Relaxed structures from a DFT study of Al(C2H5)2(hfac) adsorbed on Al/Cu-terminated θ-CuAl2(101)

They can include metastable forms and reference structures, such as a clean host or a free molecule. Learned potentials proposed many of the starting structures, and made any amorphous part.

A slab (Al65C9Cu32F6H11O2), relaxed in rev-vdW-DF2 with the first 40 atoms held:
125
Lattice="14.366 0 0 -5.9777 13.0633 0 0 0 25" pbc="T T F"
Al 4.841 0.175 6
Al 9.481 1.808 6
Al -0.245 3.441 6
Al 4.395 5.074 6
Al 9.035 6.707 6
Al -0.691 8.339 6
Al 3.949 9.972 6
Al 8.589 11.605 6
Cu 0.677 1.055 6.348
Cu 5.317 2.688 6.348
Cu 9.958 4.321 6.348
Cu 0.232 5.954 6.348
Cu 4.872 7.587 6.348
Cu 9.512 9.22 6.348
Cu -0.214 10.852 6.348
Cu 4.426 12.485 6.348
Al 12.49 0.901 6.696
Al 2.764 2.534 6.696
Al 7.404 4.167 6.696
Al -2.322 5.8 6.696
Al 2.318 7.433 6.696
Al 6.958 9.066 6.696
Al -2.768 10.699 6.696
Al 1.872 12.332 6.696
Al 7.045 1.556 7.896
Al 11.685 3.189 7.896
Al 1.959 4.822 7.896
Al 6.599 6.455 7.896
Al -3.127 8.088 7.896
Al 1.513 9.721 7.896
Al 6.153 11.353 7.896
Al -3.573 12.986 7.896
Cu 4.492 1.402 8.244
Cu 9.132 3.035 8.244
Cu -0.594 4.668 8.244
Cu 4.046 6.301 8.244
Cu 8.686 7.934 8.244
Cu -1.04 9.567 8.244
Cu 3.6 11.2 8.244
Cu 8.24 12.833 8.244
Al 10.049 0.634 8.585
Al 0.315 2.285 8.584
Al 4.969 3.921 8.611
Al 9.57 5.556 8.591
Al -0.161 7.164 8.59
Al 4.508 8.809 8.587
Al 9.165 10.459 8.575
Al -0.594 12.076 8.586
Al 2.752 2.485 9.738
Al -2.349 5.747 9.748
Al 2.26 7.389 9.71
Al 6.955 9.048 9.714
Al 1.848 12.276 9.744
Al 12.482 0.855 9.765
Al 7.399 4.129 9.827
Al -2.784 10.641 9.768
Cu 3.627 0.087 10.149
Cu 8.287 1.706 10.117
Cu -1.44 3.361 10.139
Cu -1.891 8.255 10.149
Cu 2.736 9.904 10.129
Cu 7.395 11.535 10.136
Cu 3.208 5.04 10.226
Cu 7.829 6.665 10.262
Al 5.743 1.456 10.484
Al 10.378 3.138 10.514
Al 0.658 4.825 10.543
Al 5.333 6.393 10.496
Al 9.931 8.078 10.522
Al 0.183 9.672 10.5
Al 4.829 11.369 10.493
Al -4.898 12.95 10.519
Al 4.434 8.788 11.55
Al 0.253 2.224 11.647
Al 4.928 3.772 11.586
Al 9.614 5.484 11.579
Al 9.964 0.594 11.685
Al -0.129 7.1 11.69
Al 9.052 10.371 11.7
Al -0.669 11.986 11.659
Cu 7.442 0.299 12.026
Cu 12.09 1.983 12.033
Cu 2.382 3.6 11.985
Cu -2.677 6.881 12.033
Cu 1.901 8.505 11.984
Cu 6.535 10.174 11.978
Cu -3.195 11.768 12.043
Cu 7.078 5.195 12.158
Al 2.763 1.205 12.347
Al 7.439 2.751 12.301
Al 12.127 4.495 12.345
Al 1.845 10.992 12.322
Al 6.874 7.826 12.416
Al -2.748 9.386 12.351
Al 6.533 12.658 12.36
Al 3 6.389 12.458
H 4.109 9.945 13.803
C 6.776 5.828 14.132
O 6.383 7.246 14.11
O 3.833 6.324 14.18
F 9.026 6.554 14.454
C 5.742 4.922 14.624
C 4.402 5.115 14.604
F 2.222 4.17 14.73
C 4.242 9.582 14.837
H 6.096 3.976 15.042
F 8.542 4.481 15.005
C 8.048 5.746 14.96
Al 4.842 7.715 15.103
H 2.101 9.298 15.239
H 5.075 10.199 15.23
C 3.449 4.215 15.338
F 3.916 2.95 15.431
C 2.961 9.853 15.648
H 2.687 10.921 15.649
F 7.876 6.142 16.251
F 3.206 4.651 16.603
H 3.071 9.547 16.7
C 5.004 7.26 17.011
H 5.444 6.266 17.185
H 3.987 7.204 17.44
H 6.854 8.396 17.383
H 5.377 9.328 17.677
C 5.823 8.325 17.766
H 5.897 8.103 18.843

A slab (Al65C9Cu32F6H11O2), relaxed in rev-vdW-DF2 with the first 40 atoms held:
125
Lattice="14.366 0 0 -5.9777 13.0633 0 0 0 25" pbc="T T F"
Al 4.841 0.175 6
Al 9.481 1.808 6
Al -0.245 3.441 6
Al 4.395 5.074 6
Al 9.035 6.707 6
Al -0.691 8.339 6
Al 3.949 9.972 6
Al 8.589 11.605 6
Cu 0.677 1.055 6.348
Cu 5.317 2.688 6.348
Cu 9.958 4.321 6.348
Cu 0.232 5.954 6.348
Cu 4.872 7.587 6.348
Cu 9.512 9.22 6.348
Cu -0.214 10.852 6.348
Cu 4.426 12.485 6.348
Al 12.49 0.901 6.696
Al 2.764 2.534 6.696
Al 7.404 4.167 6.696
Al -2.322 5.8 6.696
Al 2.318 7.433 6.696
Al 6.958 9.066 6.696
Al -2.768 10.699 6.696
Al 1.872 12.332 6.696
Al 7.045 1.556 7.896
Al 11.685 3.189 7.896
Al 1.959 4.822 7.896
Al 6.599 6.455 7.896
Al -3.127 8.088 7.896
Al 1.513 9.721 7.896
Al 6.153 11.353 7.896
Al -3.573 12.986 7.896
Cu 4.492 1.402 8.244
Cu 9.132 3.035 8.244
Cu -0.594 4.668 8.244
Cu 4.046 6.301 8.244
Cu 8.686 7.934 8.244
Cu -1.04 9.567 8.244
Cu 3.6 11.2 8.244
Cu 8.24 12.833 8.244
Al 10.049 0.634 8.586
Al 0.315 2.285 8.584
Al 4.969 3.921 8.611
Al 9.569 5.556 8.591
Al -0.161 7.164 8.59
Al 4.508 8.809 8.587
Al 9.164 10.459 8.575
Al -0.594 12.076 8.586
Al 2.752 2.485 9.738
Al -2.35 5.747 9.748
Al 2.26 7.389 9.71
Al 6.955 9.047 9.715
Al 1.848 12.277 9.744
Al 12.482 0.855 9.765
Al 7.399 4.129 9.828
Al -2.785 10.641 9.768
Cu 3.627 0.088 10.149
Cu 8.286 1.706 10.117
Cu -1.44 3.361 10.139
Cu -1.891 8.255 10.149
Cu 2.735 9.905 10.129
Cu 7.395 11.535 10.136
Cu 3.207 5.04 10.225
Cu 7.829 6.665 10.263
Al 5.743 1.456 10.484
Al 10.378 3.138 10.514
Al 0.658 4.825 10.543
Al 5.332 6.393 10.495
Al 9.93 8.078 10.522
Al 0.183 9.673 10.5
Al 4.829 11.37 10.493
Al -4.898 12.95 10.519
Al 4.432 8.788 11.549
Al 0.253 2.224 11.646
Al 4.927 3.772 11.587
Al 9.612 5.484 11.58
Al 9.964 0.594 11.685
Al -0.129 7.1 11.691
Al 9.052 10.371 11.699
Al -0.669 11.986 11.659
Cu 7.441 0.299 12.026
Cu 12.09 1.983 12.033
Cu 2.382 3.6 11.985
Cu -2.678 6.881 12.033
Cu 1.901 8.505 11.984
Cu 6.534 10.173 11.978
Cu -3.195 11.768 12.042
Cu 7.075 5.194 12.159
Al 2.763 1.206 12.346
Al 7.441 2.752 12.301
Al 12.125 4.495 12.345
Al 1.845 10.992 12.322
Al 6.87 7.824 12.418
Al -2.749 9.386 12.351
Al 6.533 12.658 12.36
Al 2.995 6.388 12.46
H 4.12 9.949 13.809
C 6.77 5.826 14.133
O 6.377 7.244 14.113
O 3.826 6.322 14.183
F 9.021 6.551 14.456
C 5.736 4.921 14.627
C 4.396 5.115 14.609
F 2.218 4.166 14.735
C 4.249 9.584 14.843
H 6.09 3.976 15.047
F 8.535 4.479 15.008
C 8.042 5.744 14.962
Al 4.836 7.713 15.106
H 2.103 9.324 15.237
H 5.087 10.192 15.238
C 3.444 4.214 15.343
F 3.914 2.949 15.437
C 2.969 9.867 15.652
H 2.708 10.939 15.657
F 7.869 6.142 16.252
F 3.201 4.648 16.608
H 3.072 9.554 16.703
C 4.992 7.255 17.013
H 5.431 6.262 17.188
H 3.972 7.198 17.436
H 6.837 8.392 17.398
H 5.359 9.321 17.692
C 5.806 8.318 17.777
H 5.876 8.09 18.853

A slab (Al65C9Cu32F6H11O2), relaxed in rev-vdW-DF2 with the first 40 atoms held:
125
Lattice="14.366 0 0 -5.9777 13.0633 0 0 0 25" pbc="T T F"
Al 4.841 0.175 6
Al 9.481 1.808 6
Al -0.245 3.441 6
Al 4.395 5.074 6
Al 9.035 6.707 6
Al -0.691 8.339 6
Al 3.949 9.972 6
Al 8.589 11.605 6
Cu 0.677 1.055 6.348
Cu 5.317 2.688 6.348
Cu 9.958 4.321 6.348
Cu 0.232 5.954 6.348
Cu 4.872 7.587 6.348
Cu 9.512 9.22 6.348
Cu -0.214 10.852 6.348
Cu 4.426 12.485 6.348
Al 12.49 0.901 6.696
Al 2.764 2.534 6.696
Al 7.404 4.167 6.696
Al -2.322 5.8 6.696
Al 2.318 7.433 6.696
Al 6.958 9.066 6.696
Al -2.768 10.699 6.696
Al 1.872 12.332 6.696
Al 7.045 1.556 7.896
Al 11.685 3.189 7.896
Al 1.959 4.822 7.896
Al 6.599 6.455 7.896
Al -3.127 8.088 7.896
Al 1.513 9.721 7.896
Al 6.153 11.353 7.896
Al -3.573 12.986 7.896
Cu 4.492 1.402 8.244
Cu 9.132 3.035 8.244
Cu -0.594 4.668 8.244
Cu 4.046 6.301 8.244
Cu 8.686 7.934 8.244
Cu -1.04 9.567 8.244
Cu 3.6 11.2 8.244
Cu 8.24 12.833 8.244
Al 10.035 0.645 8.584
Al 0.318 2.265 8.623
Al 4.959 3.923 8.583
Al 9.589 5.548 8.585
Al -0.133 7.164 8.591
Al 4.503 8.813 8.584
Al 9.16 10.443 8.594
Al -0.609 12.086 8.602
Al 2.773 2.52 9.729
Al 7.385 4.126 9.741
Al 1.84 12.293 9.748
Al 12.462 0.844 9.764
Al -2.342 5.736 9.767
Al 2.303 7.398 9.759
Al 6.936 9.014 9.758
Al -2.788 10.663 9.838
Cu 8.273 1.728 10.133
Cu -1.454 3.354 10.148
Cu 3.203 5.016 10.149
Cu 7.826 6.627 10.147
Cu -1.894 8.246 10.126
Cu 2.736 9.904 10.146
Cu 3.634 0.121 10.23
Cu 7.382 11.53 10.156
Al 10.362 3.148 10.507
Al 0.62 4.831 10.486
Al 5.274 6.429 10.523
Al 9.925 8.01 10.477
Al 0.169 9.723 10.54
Al 4.824 11.33 10.509
Al -4.888 12.941 10.536
Al 5.705 1.581 10.557
Al 9.077 10.334 11.583
Al 9.958 0.58 11.671
Al 0.229 2.232 11.672
Al 4.873 3.872 11.747
Al 9.51 5.462 11.664
Al -0.22 7.142 11.673
Al 4.425 8.752 11.66
Al -0.607 12.055 11.683
Cu 7.45 0.379 12.039
Cu 12.068 1.969 12.037
Cu 2.299 3.656 11.965
Cu 6.99 5.262 12.028
Cu -2.739 6.834 12.033
Cu 1.893 8.537 12.03
Cu 6.536 10.142 12.027
Cu -3.167 11.748 12.136
Al 2.759 1.293 12.348
Al 7.526 2.9 12.317
Al 2.306 6.148 12.344
Al -2.831 9.289 12.328
Al 1.938 11.056 12.347
Al 12.051 4.459 12.366
Al 6.96 7.759 12.364
Al 6.498 12.644 12.366
H 5.266 2.771 13.893
O 3.035 0.858 14.077
C -2.952 12.431 14.075
H 4.074 4.069 14.239
H -1.387 10.884 14.387
F -5.331 12.531 14.414
C -1.682 11.899 14.65
C 4.746 3.322 14.711
C -4.16 12.024 14.908
F -4.3 10.674 14.965
H 6.402 4.738 15.068
H 1.185 3.718 15.167
H 0.494 2.093 15.323
F 0.636 10.726 15.521
Al 3.638 1.896 15.558
C 5.771 4.011 15.614
C -0.927 12.556 15.578
F 1.436 12.748 15.76
C 0.929 2.929 15.897
O 4.813 0.658 16.132
H 6.446 3.277 16.081
C 0.38 11.946 16.069
F -4.082 12.459 16.197
H 5.274 4.564 16.426
H 0.125 3.334 16.534
C 2.157 2.478 16.713
H 2.514 3.324 17.329
H 1.864 1.693 17.427
F 0.375 11.791 17.41

A slab (Al65C9Cu32F6H11O2), relaxed in rev-vdW-DF2 with the first 40 atoms held:
125
Lattice="14.366 0 0 -5.9777 13.0633 0 0 0 25" pbc="T T F"
Al 4.841 0.175 6
Al 9.481 1.808 6
Al -0.245 3.441 6
Al 4.395 5.074 6
Al 9.035 6.707 6
Al -0.691 8.339 6
Al 3.949 9.972 6
Al 8.589 11.605 6
Cu 0.677 1.055 6.348
Cu 5.317 2.688 6.348
Cu 9.958 4.321 6.348
Cu 0.232 5.954 6.348
Cu 4.872 7.587 6.348
Cu 9.512 9.22 6.348
Cu -0.214 10.852 6.348
Cu 4.426 12.485 6.348
Al 12.49 0.901 6.696
Al 2.764 2.534 6.696
Al 7.404 4.167 6.696
Al -2.322 5.8 6.696
Al 2.318 7.433 6.696
Al 6.958 9.066 6.696
Al -2.768 10.699 6.696
Al 1.872 12.332 6.696
Al 7.045 1.556 7.896
Al 11.685 3.189 7.896
Al 1.959 4.822 7.896
Al 6.599 6.455 7.896
Al -3.127 8.088 7.896
Al 1.513 9.721 7.896
Al 6.153 11.353 7.896
Al -3.573 12.986 7.896
Cu 4.492 1.402 8.244
Cu 9.132 3.035 8.244
Cu -0.594 4.668 8.244
Cu 4.046 6.301 8.244
Cu 8.686 7.934 8.244
Cu -1.04 9.567 8.244
Cu 3.6 11.2 8.244
Cu 8.24 12.833 8.244
Al 10.03 0.644 8.589
Al 0.312 2.287 8.582
Al 4.939 3.91 8.594
Al 9.572 5.549 8.582
Al -0.118 7.18 8.593
Al 4.468 8.818 8.601
Al 9.156 10.444 8.58
Al -0.58 12.063 8.616
Al -2.352 5.746 9.743
Al 6.93 9.047 9.715
Al 1.84 12.285 9.736
Al 12.462 0.855 9.752
Al 2.75 2.473 9.762
Al 7.381 4.128 9.751
Al 2.3 7.399 9.842
Al -2.792 10.645 9.758
Cu 3.657 0.087 10.15
Cu 8.284 1.753 10.129
Cu -1.461 3.353 10.145
Cu 7.79 6.646 10.14
Cu -1.905 8.256 10.135
Cu 7.411 11.545 10.141
Cu 3.19 5.009 10.16
Cu 2.782 9.865 10.293
Al 5.735 1.539 10.489
Al 10.349 3.203 10.514
Al 0.646 4.726 10.472
Al 9.901 8.069 10.501
Al 0.208 9.693 10.54
Al 4.883 11.296 10.512
Al -4.862 12.955 10.505
Al 5.182 6.584 10.615
Al 9.997 0.643 11.646
Al 4.881 3.86 11.621
Al -0.28 7.014 11.586
Al 0.229 2.184 11.678
Al 9.489 5.5 11.675
Al 9.137 10.398 11.652
Al -0.556 12.017 11.673
Cu 7.44 0.406 11.997
Cu 12.07 2.006 12.036
Cu 2.345 3.558 12.026
Cu 6.967 5.275 12.008
Cu -2.784 6.88 12.014
Cu 6.653 10.204 12.028
Cu -3.125 11.774 12.04
Cu 1.723 8.423 12.147
Al 4.463 8.883 12.054
Al 7.108 7.839 12.276
Al -2.725 9.383 12.338
Al 2.63 11.361 12.277
Al 2.806 1.199 12.363
Al 7.407 2.889 12.353
Al 12.06 4.51 12.359
Al 2.202 6.011 12.357
Al 6.639 12.71 12.358
H 4.49 6.053 13.569
O 4.053 9.32 13.844
H 0.713 10.038 14.015
C 2.942 10.276 14.001
C 1.655 9.518 14.208
H 6.011 6.228 14.431
C 4.912 6.268 14.572
F -0.783 8.434 14.914
F 4.443 11.839 15.014
C 1.616 8.452 15.097
H 4.822 4.164 15.233
F 0.224 6.513 15.208
C 3.243 11.219 15.16
F 2.286 12.187 15.215
Al 4.407 8.072 15.254
C 0.277 7.835 15.515
H 3.384 5.12 15.649
C 4.48 5.164 15.552
H 7.515 8.286 15.622
O 2.622 7.872 15.661
F 3.252 10.627 16.387
H 5.726 9.872 16.52
H 4.888 5.336 16.562
C 7.017 8.127 16.595
C 5.623 8.78 16.632
H 6.969 7.038 16.752
F 0.109 7.95 16.847
H 7.69 8.536 17.365
H 5.171 8.636 17.63
